We ran PBEsol+DMFT on V$_5$Te$_4$ (I4/m) (pressure: 1.5 GPa) and found that its computed band gap is 0.00 eV.
We ran LDA on In2B2Al3P7 (R3m) and found that its computed band gap is 0.24 eV.
Experiment gives unstrained BiNbO4 (phase not stated) a band gap of 3.5 eV. When BiNbO4 (Cmc21) (-1% uniaxial strain along [100]) is calculated with OFR2, the computed band gap is 2.50 eV.
When Mg$_3$Al$_2$SiO$_8$ (Cm) (under biaxial strain of +1% in the (010) plane) is calculated with mBJ, the computed band gap is 5.59 eV.
When C$_6$H$_{12}$N$_2$Te$_4$ (P$\bar{1}$) is calculated with HSE06+D3, the computed band gap is 1.39 eV.
We ran HSE06 on NaNbWO6 (P-421m) (+0.5% biaxial strain in the (001) plane) and found that its computed band gap is 3.90 eV.
When NbSn2Se3S3 (R3) is calculated with LDA, the computed band gap is 0.00 eV.
We ran HSE06 on NaLiZnO$_2$ (P3m1) (under uniaxial strain of -3.6% in the [0001] direction, other dimensions fixed) and found that its computed band gap is 3.53 eV.
We ran BLYP on CsAgCdSe$_2$ (I$\bar{4}$m2) (fixed CsAgCdTe$_2$ cell) and found that its computed band gap is 0.58 eV.
When CoZnAl$_2$ (Cmcm) is calculated with LDA, the computed band gap is 0.00 eV.
We ran HSE06 on RuNi2Al3 (P-3m1) (+0.75% biaxial strain in the (11-20) plane) and found that its computed band gap is 0.00 eV.
When PtIn$_7$ (Fm$\bar{3}$m) is calculated with PBEsol, the computed band gap is 0.00 eV.
When LaAuZnSb$_2$ (P3m1) (fixed LaAuZnAs$_2$ cell) is calculated with r2SCAN, the computed band gap is 0.00 eV.
We ran HSE06 on CsIrF$_6$ (R$\bar{3}$m) and found that its computed band gap is 1.87 eV.
We ran PBEsol on V$_4$IrNi$_3$ (R$\bar{3}$m) (pressure: 3 GPa) and found that its computed band gap is 0.00 eV.
We ran r2SCAN on RbLi₂BrCl₂ (Immm) (+0.8% uniaxial strain parallel to [010]) and found that its computed band gap is 5.59 eV.